Calculated properties

Calculations on Cr [Fm-3m] with MACE-MPA-0 (machine-learned potential) yield a ΔE vs. BCC of 380.6 meV per atom.

Calculations on Mg2Cd2S2TeSe [P4/mmm] with r2SCAN+D3(BJ) yield an enthalpy of formation of -1.0 eV/atom.

Calculations on Sr2AgAuBi2 [P-4m2] (+2% uniaxial strain parallel to [100]) with GGA-PBEsol yield an electronic density of states near the Fermi level (within about 0.2 eV) of 0.097 states/eV per atom, a strain energy per atom of 1.855 meV per atom and a tension-positive uniaxial stress of 0.995 GPa.

Calculations on KBiNb2O6 [I-42m] with SevenNet-l3i5 (machine-learned potential) yield an enthalpy of formation of -2.0 eV/atom.

With SevenNet-l3i5 (machine-learned potential), we obtain for BaAgInGa2 [Imm2] an enthalpy of formation of -0.4 eV/atom.

With HSE06, we obtain for Ga4SbAs3 [Cm] (+3% uniaxial strain parallel to [001]) a mean atomic volume of 25 Å³ per atom.

With GW (G0W0@HSE06), we obtain for BaCaAg2As2 [P-3m1] (+0.75% uniaxial strain along [11-20]) a computed minimum direct band gap of 0.461 eV.

With PET-OMat-S (machine-learned potential), we obtain for Cd2MnO3 [P-3m1] a bulk elastic modulus of 129 GPa.